Computed values

According to HISS, C on O's site near the interface of amorphous HfO2 on amorphous InGa3Zn2O8 (6.8 Å into the amorphous InGa3Zn2O8 from interface 2) (remark: one site in one model; a metastable level in HSE06; includes a wider rearrangement of the stack; the same calculation in HSE06 missed its lab check) has a (+3/+2) charge transition level above the VBM of amorphous InGa$_{3}$Zn$_{2}$O$_{8}$ of 2.34 eV.
According to HSE, C_O-H complex near the a-Al$_{2}$O$_{3}$/a-InGa$_{3}$Zn$_{2}$O$_{8}$ interface (depth in a-InGa$_{3}$Zn$_{2}$O$_{8}$ = 5.9 Å, relative to interface 1) (remark: one site in one model; one charge is only metastable; the passivant doesn't stay bonded at the defect; includes a wider rearrangement of the stack; an unsure charge correction; this method missed its lab check) has a (+5/+4) charge transition level above the VBM of amorphous InGa$_{3}$Zn$_{2}$O$_{8}$ of 5.81 eV.